{"compound": "Zn2HgCdSe4", "space_group": "P3m1, No. 156", "method": "hybrid DFT (HSE06)", "lowest ω_opt(Γ) (< 0 if imaginary) [1/cm]": 24.46}